DFT results

| Formula | Symmetry | Functional | Result |
|---|---|---|---|
| V2CoIrSi2 | Pm | DFT (r2SCAN) | electrons per atom (filled shells, Si 3p) 3.1; band centre from the valence band top (filled shells, Si 3p) -3.26 eV |
| Co3MnN4 | I-42m | DFT (r2SCAN) | interband ε2 (3 eV) 14; interband ε2 (5 eV) 5.3 |